Computed values

## hexagonal La₂O₃(0001) hydroxylated to 10.0 OH groups/nm², surface O atom (bonded to 2 La, and to Si of the adsorbate; 0.1 Å above the adsorbate-free surface's top heavy atom) beside reacted SiCl4 (split into Cl3Si (on O) and Cl (on La)), surface coverage 0.83 nm⁻²
r²SCAN+rVV10 results
remark: one of several forms of this termination; the surface is metastable, as it has a lower form; other products may be lower
shortest bond length O-La: 2.53 Å
longest bond length O-La: 2.54 Å
bond length O-Si (to the adsorbate): 1.57 Å